Simulation summary

At the RPBE on r2SCAN+rVV10 geometries level, a polar o-phase (Pca21) ZrO2 (001) layer between two grounded Si-terminated NiSi2 (001) contacts (8 cation planes thick, fluorite-type NiSi2 strained to fit the film, abrupt single-domain model, polarization counted from cubic fluorite) (remark: not checked against measurements; the electrode is strained by up to 5.8%; an electrode reconstructed) shows an internal electric field along the film normal (positive along the polarization) of -0.1 MV/cm. At the TASK on r2SCAN+rVV10 geometries level, a short-circuited W(110)/Hf0.5Zr0.5O2(001)/W(110) capacitor with a polar Pca2_1 film (10 cation planes thick, ordered alloy, bcc W strained to fit the film, abrupt single-domain model, polarization counted from cubic fluorite) (remark: not checked against measurements) shows an internal electric field along the film normal (positive along the polarization) of 2.3 MV/cm. According to r2SCAN+rVV10, a ferroelectric Pca2_1 Hf0.5Zr0.5O2(001) film sandwiched between C-terminated TiC(111) electrodes under short-circuit conditions (8 cation planes thick, ordered alloy, rock-salt TiC strained to fit the film, single domain, polarization counted from cubic fluorite) (remark: not checked against measurements; an electrode reconstructed; an interface reacted) has an internal electric field along the film normal (positive along the polarization) of 2.8 MV/cm. According to PBEsol on r2SCAN+rVV10 geometries, a ferroelectric Pca2_1 HfO2(001) film sandwiched between B-terminated ZrB2(0001) electrodes under short-circuit conditions (8 cation planes thick, AlB2-type ZrB2 strained to fit the film, abrupt single-domain model, polarization counted from cubic fluorite) (remark: not checked against measurements) has an internal electric field along the film normal (positive along the polarization) of 6.2 MV/cm. According to r2SCAN+rVV10, a shorted capacitor of tetragonal (P42/nmc) Hf0.5Zr0.5O2 (100) between O-ended IrO2(100) electrodes (8 cation planes thick, ordered alloy, clamped to the polar phase's lattice, pseudocubic indices, fourfold axis in the plane along the polar phase's long axis, rutile IrO2 strained to fit the film, abrupt single-domain model) (remark: not checked against measurements; an electrode reconstructed) has an abs(Ez) in the film of 0.0 MV/cm. According to LDA on r2SCAN+rVV10 geometries, a ferroelectric Pca2_1 Hf0.5Zr0.5O2(001) film sandwiched between O-terminated RuO2(100) electrodes under short-circuit conditions (8 cation planes thick, ordered alloy, rutile RuO2 strained to fit the film, abrupt single-domain model, polarization counted from cubic fluorite, with 1/2 H added for each outermost cation at its top interface, polarized away from the top interface) (remark: not checked against measurements; sensitive to spin) has an internal electric field along the film normal (positive along the polarization) of -5.7 MV/cm. According to RPBE on r2SCAN+rVV10 geometries, a shorted capacitor of polar (Pca21) Hf0.5Zr0.5O2 (001) between Ti-ended TiN(111) electrodes (8 cation planes thick, ordered alloy, rock-salt TiN strained to fit the film, abrupt single-domain model, polarization counted from cubic fluorite, with 1/2 O removed and 1/2 F added for each outermost cation at its top interface, polarized away from the top interface) (remark: not checked against measurements; the film became distorted at an interface) has an internal electric field along the film normal (positive along the polarization) of -2.7 MV/cm. According to PBEsol on r2SCAN+rVV10 geometries, a shorted capacitor of wurtzite Al0.86B0.14N (0001) between Cu(111) electrodes (8 cation planes thick, ordered alloy with zigzag chains of the rarer cation, fcc Cu strained to fit the film, abrupt single-domain model) (remark: not checked against measurements; the electrode is strained by up to 6.1%) has an internal electric field along the film normal (positive along the polarization) of -3.3 MV/cm. At the LDA on r2SCAN+rVV10 geometries level, the short-circuited NiAl(001)/wz-Zn0.67Mg0.33O(0001)/NiAl(001) heterostructure with each electrode terminated by its Al plane (8 cation planes thick, ordered alloy with zigzag chains of the rarer cation, CsCl-type NiAl strained to fit the film, single domain) (remark: not checked against measurements; an interface reacted; sensitive to the k-mesh; carriers spilled into the film in r2SCAN+rVV10, so barriers and fields reflect a pinned band edge, not the interface) shows an internal electric field along the film normal (positive along the polarization) of 1.6 MV/cm. According to PBEsol in Quantum ESPRESSO on r2SCAN+rVV10 geometries, a shorted capacitor of polar (Pca21) Hf0.5Zr0.5O2 (001) between Rh(001) electrodes (8 cation planes thick, ordered alloy, fcc Rh strained to fit the film, abrupt single-domain model, polarization counted from cubic fluorite) (remark: not checked against measurements; the electrode is strained by up to 6.2%; an electrode reconstructed) has an internal electric field along the film normal (positive along the polarization) of 3.8 MV/cm. According to LDA on r2SCAN+rVV10 geometries, a ferroelectric Pca2_1 Hf0.5Zr0.5O2(001) film sandwiched between Ta-terminated TaN(111) electrodes under short-circuit conditions (8 cation planes thick, ordered alloy, rock-salt TaN strained to fit the film, abrupt single-domain model, polarization counted from cubic fluorite, with 1/2 O added and 1/2 H added for each outermost cation at its top interface, polarized toward the top interface) (remark: not checked against measurements; an electrode reconstructed) has an internal electric field along the film normal (positive along the polarization) of 1.7 MV/cm. According to PBEsol in Quantum ESPRESSO on r2SCAN+rVV10 geometries, a short-circuited LaNiO3(001)/Hf0.5Zr0.5O2(001)/LaNiO3(001) capacitor with a polar Pca2_1 film and NiO2-terminated electrodes (8 cation planes thick, ordered alloy, cubic perovskite LaNiO3 strained to fit the film, abrupt single-domain model, polarization counted from cubic fluorite) (remark: not checked against measurements; the electrode is strained by up to 6.2%; an electrode reconstructed; a band edge is near the Fermi level in r2SCAN+rVV10, so carriers may spill into the film) has an internal electric field along the film normal (positive along the polarization) of -0.1 MV/cm. At the LDA on r2SCAN+rVV10 geometries level, a shorted capacitor of polar (Pca21) Hf0.5Zr0.5O2 (001) between Si-ended CoSi2(001) electrodes (8 cation planes thick, ordered alloy, fluorite-type CoSi2 strained to fit the film, abrupt single-domain model, polarization counted from cubic fluorite, with 1/2 H added for each outermost cation at its top interface, polarized away from the top interface) (remark: not checked against measurements; the electrode is strained by up to 5.1%) shows an internal electric field along the film normal (positive along the polarization) of 1.0 MV/cm. According to TASK on r2SCAN+rVV10 geometries, a short-circuited Ru(0001)/HfO2(111)/Ru(0001) capacitor with a polar Pca2_1 film (6 cation planes thick, hcp Ru strained to fit the film, abrupt single-domain model, polarization counted from cubic fluorite, with 1/2 O added and 1/2 H added for each outermost cation at its top interface, polarized toward the top interface) (remark: not checked against measurements) has an internal electric field along the film normal (positive along the polarization) of 2.0 MV/cm. According to PBEsol on r2SCAN+rVV10 geometries, a short-circuited TiB2(0001)/Ga0.67Sc0.33N(0001)/TiB2(0001) capacitor with a wurtzite film and B-terminated electrodes (8 cation planes thick, ordered alloy with zigzag chains of the rarer cation, AlB2-type TiB2 strained to fit the film, single domain) (remark: not checked against measurements; the electrode is strained by up to 5.3%; an electrode reconstructed; an interface reacted) has an internal electric field along the film normal (positive along the polarization) of 4.7 MV/cm. At the TASK on r2SCAN+rVV10 geometries level, a shorted capacitor of tetragonal (P4mm) BaTiO3 (001) on SrO-ended SrRuO3(001) and under SrO-ended SrMoO3(001) (17 cation planes thick, ending in TiO2, cubic perovskite SrRuO3 and cubic perovskite SrMoO3 strained to fit the film, abrupt single-domain model, polarized away from the top interface, reached by spontaneous reversal from the opposite polarity) (remark: not checked against measurements; sensitive to the k-mesh; sensitive to spin; a band edge is near the Fermi level in r2SCAN+rVV10, so carriers may spill into the film) shows an internal electric field along the film normal (positive along the polarization) of -0.7 MV/cm. At the PBEsol on r2SCAN+rVV10 geometries level, a (001)-oriented polar orthorhombic Hf0.5Zr0.5O2 film (space group Pca2_1) between two short-circuited RuAl(110) electrodes (8 cation planes thick, ordered alloy, CsCl-type RuAl strained to fit the film, abrupt single-domain model, polarization counted from cubic fluorite, with 1/2 O removed and 1/2 F added for each outermost cation at its top interface, polarized toward the top interface) (remark: not checked against measurements) shows an internal electric field along the film normal (positive along the polarization) of 3.0 MV/cm. At the PBEsol on r2SCAN+rVV10 geometries level, a shorted capacitor of polar (Pca21) Hf0.5Zr0.5O2 (001) between Mo(110) electrodes (8 cation planes thick, ordered alloy, bcc Mo strained to fit the film, abrupt single-domain model, polarization counted from cubic fluorite, with 1/2 N added for each outermost cation at its top interface, polarized away from the top interface) (remark: not checked against measurements) shows an internal electric field along the film normal (positive along the polarization) of 0.9 MV/cm. At the LDA on r2SCAN+rVV10 geometries level, a shorted capacitor of wurtzite Ga0.67Sc0.33N (0001) between Mo(110) electrodes (8 cation planes thick, ordered alloy with zigzag chains of the rarer cation, bcc Mo strained to fit the film, single domain) (remark: not checked against measurements; the electrode is strained by up to 5.2%; an interface reacted) shows an internal electric field along the film normal (positive along the polarization) of 0.5 MV/cm. According to RPBE on r2SCAN+rVV10 geometries, a shorted capacitor of wurtzite AlN (0001) between Ti-ended TiN(111) electrodes (8 cation planes thick, rock-salt TiN strained to fit the film, abrupt single-domain model, with 1 N added for each outermost cation at its top interface, polarized toward the top interface) (remark: not checked against measurements) has an internal electric field along the film normal (positive along the polarization) of 4.9 MV/cm. According to LDA on r2SCAN+rVV10 geometries, a Pca2_1 Hf0.5Zr0.5O2(111) ferroelectric capacitor with Ir(111) electrodes under short-circuit boundary conditions (6 cation planes thick, ordered alloy, fcc Ir strained to fit the film, abrupt single-domain model, polarization counted from cubic fluorite, with 1/2 O added and 1/2 H added for each outermost cation at its top interface, polarized away from the top interface) (remark: not checked against measurements) has an internal electric field along the film normal (positive along the polarization) of -1.5 MV/cm.